We ran r²SCAN on the (111) facet of In3Hg4 [P-1, #2] and found that its E_vac − E_F is 3.96 eV.
When the (10-13) facet of Al2LaSi2 [P-3m1, #164] is calculated with r²SCAN, the E_vac − E_F is 4.09 eV.
We ran r²SCAN on the (100) facet of AuBaSi [P213, #198] and found that its E_vac − E_F is 2.90 eV.
We ran r²SCAN on the (102) facet of RuY3Ge2 [Pnma, #62] and found that its E_vac − E_F is 3.14 eV.
We ran r²SCAN on the (112) facet of GaHf4Si [P4/mcc, #124] and found that its E_vac − E_F is 3.59 eV.
When the (20-3) facet of Gd5Te7 [C2/m, #12] is calculated with r²SCAN, the E_vac − E_F is 4.12 eV.
When the (0001) facet of Pb4AuPt2 [R-3m, #166] is calculated with r²SCAN, the E_vac − E_F is 3.81 eV.
We ran r²SCAN on the (101) facet of Tc5Si [C2/m, #12] and found that its E_vac − E_F is 4.77 eV.
We ran r²SCAN on the (011) facet of HfAsTe [Immm, #71] and found that its E_vac − E_F is 5.01 eV.
We ran r²SCAN on the (201) facet of SnNi2Er2 [P4/mbm, #127] (nonmagnetic calculation) and found that its E_vac − E_F is 3.75 eV.
We ran r²SCAN on the (130) facet of AlZr3O [Cmcm, #63] and found that its E_vac − E_F is 3.78 eV.
When the (010) facet of Pd2Te [Pnma, #62] is calculated with r2SCAN+rVV10, the E_vac − E_F is 4.69 eV.
We ran r²SCAN on the (001) facet of Ti4MgN5 [I4/m, #87] and found that its E_vac − E_F is 2.68 eV.
We ran r²SCAN on the (102) facet of CoFe5 [P4/mmm, #123] and found that its E_vac − E_F is 4.47 eV.
When the (110) facet of CuRhZr [P4/nmm, #129] is calculated with r²SCAN, the E_vac − E_F is 4.14 eV.
We ran r²SCAN on the (111) facet of Zr2Ge [I4/mcm, #140] and found that its E_vac − E_F is 3.73 eV.